Computed values

formula; symmetry; method; remark; energy relative to the composition-weighted average of SiGe and SiC in their Pm forms [meV atom⁻¹]
Si8GeC7; Pm; r2SCAN meta-GGA; doubtful: it includes the strain energy of another functional's geometry; 18.90